Crystal & Method & Result \\
\hline
CsCl-type RuSi(110) slab with one Rh-for-Ru substitution 2.2 Å below its Ru/Si-terminated surface & rev-vdW-DF2 & z(Rh) − z(top atoms of clean surface) -2.22 angstrom; Rh offset from the lattice site 0.01 angstrom; distance between Rh and the closest Si atom 2.50 angstrom; distance between Rh and the closest Ru atom 2.88 angstrom; AIM atomic charge q_Rh -0.73 e; maximum displacement of the host atoms 0.08 angstrom \\
substitutional Rh atom in the top layer of Pd(100) & rev-vdW-DF2 & z(Rh) − z(top atoms of clean surface) -0.15 angstrom; Rh offset from the lattice site 0.15 angstrom; distance between Rh and the closest Pd atom 2.65 angstrom; AIM atomic charge q_Rh 0.07 e; maximum displacement of the host atoms 0.06 angstrom \\